First-principles data

Formula & Symmetry & System & Theory & Remark & Result \\
\hline
missing Si atom near the SiO$_2$/4H-SiC(11$\bar{2}$0) interface & - & on the 4H-SiC side, 6.8 Å from interface 1, site with 4 C nearest neighbors & HSE & one site in one model; the defect moves or rebonds away from this site; this method missed its lab check; includes rebonding & vertical transition level for charge +1 to 0 above the VBM of 4H-SiC 2.71 eV; Franck-Condon relaxation energy in charge state 0 after the vertical transition from +1 0.59 eV; vertical transition level for charge 0 to +1 above the VBM of 4H-SiC 1.48 eV; Franck-Condon relaxation energy in charge state +1 after the vertical transition from 0 0.65 eV; mass-weighted structural difference between the equilibrium geometries in charge states +1 and 0 10.5 amu^½ Å \\
bare (100)-oriented MgO surface & - & one impact of a neutral 15 eV Ar atom, incident along the normal, aimed at a point 0.1 Å from the highest Mg atom, on a line that passes 0.10 Å from Mg at the top and 0.09 Å from O 2.1 Å below the top, slab at 0 K, at the moment of the greatest force on the projectile & r²SCAN & not checked against measurements; one trajectory, not a mean & relative potential energy (reference: substrate at rest, projectile far from the surface) 7.40 eV \\
N on O's site with added H near the interface of amorphous SiO2 on amorphous InGaZnO4 & - & 1.3 Å into the amorphous InGaZnO4 from interface 1 & TASK & one site in one model; a metastable level in HSE06; the passivant doesn't stay bonded at the defect; includes a wider rearrangement of the stack; an unsure charge correction; the same calculation in HSE06 missed its lab check & defect level (+5/+4) above E$_V$ of a-InGaZnO$_4$ 1.44 eV \\
Al–Cp bond cleavage in CpAl(N(CH$_3$)$_2$)2* yielding Al(N(CH$_3$)$_2$)2* and surface-bound Cp on the Al/Ir termination of IrAl(110) & - & - & harmonic transition-state theory on optB88-vdW//rev-vdW-DF2 & the same calculation in rev-vdW-DF2 missed its lab check on barriers; an adsorbate's ring lies on the surface, and has nearly left its metal; the barrier may be too low, as DFT didn't follow the whole path & log₁₀ of the forward rate constant k$_f$ (s⁻¹) at 200 °C 8.7; log₁₀ of the forward rate constant k$_f$ (s⁻¹) at 300 °C 9.6; log₁₀ of the forward rate constant k$_f$ (s⁻¹) at 400 °C 10.2 \\
cubic RhAl & Pm$\bar{3}$m, #221 & Y diffusing by the vacancy mechanism, replacing aluminum, with an aluminum-site vacancy as its partner & r²SCAN & not checked against measurements & solute–vacancy binding energy (positive = attractive) 0.11 eV \\
HfZrO$_4$ & Pc, #7 & Ga–Si defect pair (GaHf–SiHf), polar orthorhombic phase, Hf and Zr in alternate (001) planes, charge 0, spin 1/2, about C1 symmetry, nucleus: Hf with 7 O at 2.10 to 2.27 Å, 3.61 Å from the atom with the most spin & DD-PBE0 on HSE06 geometries & a lower, rearranged state exists; the isotropic part lacks core polarization & ¹⁷⁷Hf Fermi contact hyperfine interaction -7.94 MHz; axial part (A∥ − A$_{iso}$)/2 of the ¹⁷⁷Hf hyperfine tensor 0.36 MHz \\
gas-phase reaction V(iPr)4 → V(iPr)3 + iPr & - & - & a collision-limit estimate on ωB97M-V//PBE0-D3(BJ) & not checked against measurements & log10 of the upper-bound first-order rate constant (s⁻¹) in the high-pressure limit at 200 °C 0.1 \\
a Ga vacancy near the interface of Al2O3 on Ga-terminated GaAs(001) & - & 3.2 Å into the GaAs from interface 1, the upper cation-terminated (001) face of GaAs against Al2O3, at a site bonded to 4 As & r²SCAN & one site in one model; a metastable level in HSE06; includes a wider rearrangement of the stack; the defect moves or rebonds away from this site; not converged with the cell's size; the same calculation in HSE06 missed its lab check & ε(+3/+2) − E$_{VBM}$, GaAs 0.08 eV \\